Calculated properties

| Crystal | Symmetry | Case | Method | Density of states within about 0.4 eV of the Fermi level [states/eV per atom] | Spin polarisation near the Fermi level [%] | Net spin moment of the cell [μB] | Largest spin moment on one atom [μB] |
|---|---|---|---|---|---|---|---|
| orthorhombic NiPt2Co2Fe11 | Pmm2 | Ga incorporated on the Fe sublattice (Ga_Fe) (site 5 of 7), 1 in 22 | r2SCAN+rVV10 | 0.601 | -53.00 | 72.11 | 3.155 |